Computed values

Compound & System & Method & Partial charge on the central Ga from IAO population analysis [e] & IAO charge on the leaving P [e] \\
\hline
second transition state of Ga-P bond rupture in the wet etching of GaP by aqueous OH⁻ (cluster model Ga(OH)2(H2O)-PH2) & 6 further explicit waters, etchant at 1 mol/L, hydrolysis; at this point: H transfer & ωB97M-V/SMD//B3LYP-D4 & 1.35 & -0.51 \\